Computed values

Task: estimate the HSE06-D3//r²SCAN+rVV10 result for AlMe2Cl adsorbed on hydroxylated MgO(111), with 13.1 bridging OH per nm² (coverage 1.09 × 10¹⁴ cm⁻², molecular state) (remark: not checked against measurements).
Answer: adsorption energy (against half a free [AlMe2Cl]2 molecule) -1.57 eV

Q: What does ωB97M-V//r²SCAN+rVV10 give for BH3 adsorbed on α-cristobalite SiO2(101) with 4.9 single silanols per nm² (coverage 0.61 per nm², intact) (remark: the same calculation in r2SCAN+rVV10 missed its lab check)?
A: The adsorption energy (against half a free B2H6 molecule) is 0.12 eV.

Task: estimate the BEEF-vdW on rescaled rev-vdW-DF2 geometries result for atomic P on the Ru(0001) surface (1.7 P atoms/nm², most stable site) (remark: the same calculation in rev-vdW-DF2 missed its lab check on pure metals).
Answer: adsorption energy (P taken from gaseous PH3 minus 3/2 H2, negative if exothermic) -2.05 eV

Q: What does ωB97M-V//r²SCAN+rVV10 give for AlCl3 adsorbed on amorphous Al2O3 with 7.2 OH per nm² (coverage 0.90 per nm², intact) (remark: not checked against measurements; one small patch, and a learned potential made the glass; the surface is metastable, as it has a lower form; a bond of the surface opens)?
A: The adsorption energy (against half a free Al2Cl6 molecule) is -2.12 eV.

Task: estimate the rev-vdW-DF2 result for atomic P on the Si-terminated MnP-type RhSi(011) surface (axes b < a < c, 1.3 P atoms/nm², most stable site) (remark: this method missed its lab check on pure metals).
Answer: adsorption energy (P taken from gaseous PH3 minus 3/2 H2, negative if exothermic) -0.94 eV

Q: What does RPBE//r²SCAN+rVV10 give for the reaction InCH3(g) → InCH3* (adsorption of a growth species) on pristine mixed-dimer-terminated InP(001)-2×4 (2.77 nm² supercell) (remark: not checked against measurements; includes a rearrangement of the surface)?
A: The adsorption energy (negative if bound) is -0.85 eV.

Task: estimate the BEEF-vdW on rescaled rev-vdW-DF2 geometries result for atomic S on the Cu(110) surface (1.8 S atoms/nm², most stable site) (remark: the same calculation in rev-vdW-DF2 missed its lab check on pure metals).
Answer: adsorption energy (S taken from gaseous H2S minus H2, negative if exothermic) -1.41 eV

Task: estimate the ωB97M-V//r²SCAN+rVV10 result for AlMe2Cl adsorbed on bare rutile GeO2(110) (coverage 0.93 × 10¹⁴ cm⁻², molecular state) (remark: not checked against measurements; depends on the slab's thickness; at best metastable, as a reacted form is lower in r2SCAN+rVV10).
Answer: adsorption energy (against half a free [AlMe2Cl]2 molecule) -1.74 eV

Q: What does rev-vdW-DF2 give for the phosphorus atom adsorbed on the Ni/Si termination of NiSi(111) (axes b < a < c, 1.3 P atoms/nm², most stable site) (remark: this method missed its lab check on pure metals)?
A: The adsorption energy (P taken from gaseous PH3 minus 3/2 H2, negative if exothermic) is -1.30 eV.

Q: What does ωB97M-V//r²SCAN+rVV10 give for AlMe2Cl on the clean, unpassivated AlN(10-10) surface (coverage 1.08 × 10¹⁴ cm⁻², molecular state) (remark: not checked against measurements; at best metastable, as a reacted form is lower in r2SCAN+rVV10)?
A: The adsorption energy (against half a free [AlMe2Cl]2 molecule) is -2.82 eV.

Q: What does rev-vdW-DF2//r²SCAN+rVV10 give for AlMe3 adsorbed on Si(111), with one CH3 on each top Si atom (coverage 0.87 × 10¹⁴ cm⁻², molecular state) (remark: not checked against measurements)?
A: The adsorption energy (against half a free Al2Me6 molecule) is 0.04 eV.

Q: What does HSE06-D3//r²SCAN+rVV10 give for AlCl3/wz-ZnO(10-10) (clean) (coverage 0.75 × 10¹⁴ cm⁻², molecular state) (remark: not checked against measurements)?
A: The adsorption energy (against half a free Al2Cl6 molecule) is -3.18 eV.